Within r2SCAN, a substitutional Be impurity at the vanadium site (Be_V) in vanadium aluminum carbide in P6_3/mmc, No. 194 is found to have a μ(Be) of 0 μ_B, a relaxation volume of -1.3 Å3 and a closest Be-C contact of 1.87 angstrom. Within r2SCAN, Be on Ta's site in amorphous Ni50Ta50 (mean over sites) (remark: a learned potential made the glass) is found to have a magnetic moment per Be atom of 0 μ_B and a shortest interatomic distance from Be of 2.27 angstrom. Within r2SCAN, Be_Pd in a-Pd80Si20 (average over sites) (remark: a learned potential made the glass) is found to have a magnetic moment per Be atom of 0 μ_B and a shortest interatomic distance from Be of 2.34 angstrom. Within r2SCAN, interstitial Be in amorphous TaB2 (initial guess: largest voids, structure relaxed, mean across sites) (remark: a learned potential made the glass) is found to have a μ(Be) at the saddle point, lowest-barrier hop of 0 μ_B and a nearest-neighbour distance of Be at the saddle point of the lowest-barrier hop of 1.82 angstrom.